Computed values

1. BaFePtP$_{2}$ (space group F222, orthorhombic): PBEsol DOS near E$_{F}$ (about ±0.4 eV) 0.657 states/eV per atom, G$_{Hill}$ 38.68 GPa, isotropic Young's modulus in the Voigt–Reuss–Hill (VRH) scheme 98.88 GPa, highest Gamma-point phonon wavenumber of the calculated cell 392.8 cm⁻¹, maximum site-projected spin moment 1.496 Bohr magnetons, Hill-averaged Poisson ratio 0.278
2. TaTiNbMo$_{3}$ (space group P2$_{1}$/m, monoclinic): TM DOS near E$_{F}$ (about ±0.4 eV) 0.967 states/eV per atom
3. Hf$_{2}$Nb$_{2}$WC$_{5}$ (space group R3m, rhombohedral), under an applied pressure of 3 GPa: PBEsol DOS near E$_{F}$ (about ±0.4 eV) 0.290 states/eV per atom
4. Mo4Mn5CrNi2 (space group C2/m): r2SCAN DOS near E$_{F}$ (about ±0.4 eV) 0.943 states/eV per atom, G$_{Hill}$ 136.5 GPa, isotropic Young's modulus in the Voigt–Reuss–Hill (VRH) scheme 354.2 GPa, Hill-averaged Poisson ratio 0.298, longitudinal acoustic velocity (polycrystalline average) 7.090 km/s, speed of sound (shear waves, polycrystal) 3.806 km/s
5. ordered CaAu$_{5}$Al$_{0.5}$Ga$_{0.5}$ (space group P$\bar{4}$m2, tetragonal): MVS DOS near E$_{F}$ (about ±0.4 eV) 0.333 states/eV per atom
6. Mo₃ReSe₄Te₄ (space group Pm): LDA DOS near E$_{F}$ (about ±0.4 eV) 0.283 states/eV per atom
7. ordered In$_{2.5}$Ga$_{0.5}$S$_{4}$ (space group I$\bar{4}$, tetragonal): r2SCAN DOS near E$_{F}$ (about ±0.4 eV) 0.249 states/eV per atom
8. ZrV$_{3}$Se$_{8}$ (space group R$\bar{3}$m, rhombohedral): r2SCAN+rVV10 DOS near E$_{F}$ (about ±0.4 eV) 0.470 states/eV per atom, spin polarization P close to the Fermi level 73.23 %, maximum site-projected spin moment 1.394 Bohr magnetons
9. AlBNAs (space group P3m1, trigonal): r2SCAN DOS near E$_{F}$ (about ±0.4 eV) 0.126 states/eV per atom
10. Ti$_{5}$Pb$_{3}$ (space group P6$_{3}$/mcm, hexagonal): PBEsol DOS near E$_{F}$ (about ±0.4 eV) 1.034 states/eV per atom
11. Ta3VO8 (space group I-42m): PBEsol DOS near E$_{F}$ (about ±0.4 eV) 0.426 states/eV per atom, spin polarization P close to the Fermi level 70.56 %, maximum site-projected spin moment 1.995 Bohr magnetons
12. Li$_{14}$MnCuO$_{9}$ (space group P3, trigonal), under biaxial strain of +3% in the (0001) plane, other dimensions fixed: r2SCAN+rVV10 (remark: doubtful: the cells may be in different spin or electronic states, so their differences needn't come from the stated change) DOS near E$_{F}$ (about ±0.4 eV) 0.205 states/eV per atom, spin polarization P close to the Fermi level 20.27 %, maximum site-projected spin moment 3.793 Bohr magnetons
13. Co2Ru4Ni6Cu3 (space group C2/m), -0.75% uniaxial strain along [010]: HSE06 (remark: doubtful: the run may have ended in a false, metastable or unconverged electronic or spin state) DOS near E$_{F}$ (about ±0.4 eV) 0.404 states/eV per atom, spin polarization P close to the Fermi level -0.68 %, maximum site-projected spin moment 2.201 Bohr magnetons, strain energy per atom 0.414 meV per atom
14. Sc3HfCo4 (space group Pmmm), spins ferromagnetic: r2SCAN DOS near E$_{F}$ (about ±0.4 eV) 0.361 states/eV per atom, spin polarization P close to the Fermi level 37.13 %, maximum site-projected spin moment 1.044 Bohr magnetons
15. CrTa$_{4}$NbB$_{6}$ (space group P2/m, monoclinic): PBEsol DOS near E$_{F}$ (about ±0.4 eV) 0.295 states/eV per atom, G$_{Hill}$ 168.0 GPa, isotropic Young's modulus in the Voigt–Reuss–Hill (VRH) scheme 415.1 GPa, Hill-averaged Poisson ratio 0.235, longitudinal acoustic velocity (polycrystalline average) 6.540 km/s, speed of sound (shear waves, polycrystal) 3.848 km/s
16. ordered NbPtSe$_{2.5}$Te$_{1.5}$ (space group P3m1, trigonal), cell parameters taken from Ti$_{2}$Pt$_{2}$Se$_{5}$Te$_{3}$: rev-vdW-DF2 (remark: doubtful: the average over energy may be far from the value at the Fermi level itself, and can even change the other way) DOS near E$_{F}$ (about ±0.4 eV) 0.547 states/eV per atom
17. Hf$_{2}$WSi$_{3}$C$_{6}$ (space group P3m1, trigonal): r2SCAN DOS near E$_{F}$ (about ±0.4 eV) 0.184 states/eV per atom
18. Ni$_{3}$PtAu$_{2}$Cu$_{9}$ (space group Cm, monoclinic): r2SCAN DOS near E$_{F}$ (about ±0.4 eV) 0.581 states/eV per atom, spin polarization P close to the Fermi level -40.55 %, maximum site-projected spin moment 0.558 Bohr magnetons
19. Ni$_{3}$AuSn$_{2}$ (space group P6/mmm, hexagonal), 67% unlike-species pairs, P6/mmm ordering: vdW-DF-cx DOS near E$_{F}$ (about ±0.4 eV) 0.698 states/eV per atom
20. Pt$_{3}$Pd$_{4}$Ge$_{4}$ (space group P3m1, trigonal), cell parameters taken from Pt$_{3}$Ni$_{4}$Ge$_{4}$: r2SCAN DOS near E$_{F}$ (about ±0.4 eV) 0.312 states/eV per atom
21. Fe$_{2}$Sn (space group P$\bar{3}$m1, trigonal), ferromagnetic configuration: HSE06 DOS near E$_{F}$ (about ±0.4 eV) 0.328 states/eV per atom, spin polarization P close to the Fermi level -44.94 %, maximum site-projected spin moment 3.052 Bohr magnetons
22. Si3C2Sn (space group P3m1), at 4 GPa: HSE06 DOS near E$_{F}$ (about ±0.4 eV) 0.080 states/eV per atom
23. ordered Hf$_{0.5}$Zr$_{0.25}$Ti$_{0.25}$Se$_{2}$ (space group C2/m, monoclinic): BEEF-vdW DOS near E$_{F}$ (about ±0.4 eV) 0.183 states/eV per atom
24. RuCrSb$_{2}$ (space group Pmc2$_{1}$, orthorhombic), magnetic moments in a 90° spiral: AM05 DOS near E$_{F}$ (about ±0.4 eV) 0.678 states/eV per atom, maximum site-projected spin moment 2.501 Bohr magnetons